First-principles data

FeCoPt (P6₃/mmc), under 3 GPa
functional: PBEsol+SOC
density of states N(E) averaged over approximately E_F ± 0.2 eV: 0.548 states/eV per atom
max. atomic spin moment m_s: 2.748 μ_B
magnitude of the largest atomic orbital magnetic moment: 0.093 μ_B

LaPtSn2 (P21/m)
functional: SevenNet-0 (machine-learned potential)
G_VRH: 14.21 GPa
VRH-averaged elastic modulus E: 40.03 GPa
polycrystalline Poisson's ratio ν (Hill average): 0.409
aggregate compressional wave velocity V_P: 3.178 km s⁻¹
transverse acoustic velocity v_T in polycrystalline form: 1.248 km s⁻¹
elastic-constant Debye temperature T_D: 142.1 K

Hg₃Zn₃Se₄Te₂ (P3m1), -1.5% uniaxial deformation along [0001]
functional: Stillinger-Weber (force field)
mean atomic volume: 27.0 Å³/atom

AuCoS2 (P63/mmc)
functional: B3PW91
calculated minimum vertical band gap: 2.593 eV

Na₂LiSbTe₄ (I4̄)
functional: SevenNet-l3i5 (machine-learned potential)
frequency of the lowest Γ-point optical mode (negative values denote imaginary frequencies): -30.01 cm^-1

Ba₃Cu (Cmmm)
functional: r2SCAN+rVV10
mean atomic volume: 52.0 Å³/atom

Fe₂CoNi₂Ir₇ (Cmm2)
functional: PET-OMat-S (machine-learned potential)
formation enthalpy: -0.01 eV per atom

Pb₆S₅Se (C2/m), +1.6% [100] uniaxial strain, lateral dimensions fixed
functional: M06-SX
calculated minimum vertical band gap: 0.980 eV

MoCr4Al (F-43m)
functional: PBEsol
frequency of the lowest Γ-point optical mode (negative values denote imaginary frequencies): 210.2 cm^-1

NbTa2SiC4 (P3m1)
functional: r²SCAN
C33: 347.0 GPa
C44: 66.34 GPa
polycrystalline Poisson's ratio ν (Hill average): 0.318
aggregate compressional wave velocity V_P: 6.269 km s⁻¹
transverse acoustic velocity v_T in polycrystalline form: 3.238 km s⁻¹
elastic-constant Debye temperature T_D: 457.4 K

Fe₂B₃ (Cmcm)
functional: PBEsol+DMFT
calculated energy band gap: 0.00 eV

H₅AsCl₂ (Imm2)
functional: HSE06+D3(BJ)
calculated energy band gap: 6.11 eV